First-principles data

Within PBEsol on HSE06 geometries, the (F_N + Al_Ga) complex in α-gallium nitride (charge +1, spin 1/2, about Cs symmetry, nucleus: Ga with 3 N at 1.89 to 1.91 Å, 3.4 Å from the atom with the most spin, mean of 2 alike) (remark: this charge is never the stable one; the isotropic part lacks core polarization) is found to have a gallium-69 contact hyperfine constant of 144 MHz and an anisotropic part (A∥ − a_iso)/2 of the ⁶⁹Ga hyperfine interaction of 14.8 MHz.
Fe on Ga's site next to interstitial H in β-Ga2O3 [C2/m] (charge 0, spin 2, on the Ga site with 6 O at a mean 2.00 Å, about C1 symmetry, nucleus: Ga with 4 O at 1.81 to 1.86 Å, 3.38 Å from the atom with the most spin) was studied in r2SCAN on HSE06 geometries (remark: the isotropic part lacks core polarization; in a test radical the isotropic part was over 25% off the all-electron value), where its gallium-69 contact hyperfine constant equals 12.4 MHz and its anisotropic part (A∥ − a_iso)/2 of the ⁶⁹Ga hyperfine interaction equals 0.72 MHz.